Computed values

Task: estimate the r2SCAN meta-GGA result for HgInGaSe2S2 (C2).
Answer: bulk modulus K 36 GPa

Task: estimate the r2SCAN meta-GGA result for Li2ScO2F (Pmmn).
Answer: bulk modulus K 106 GPa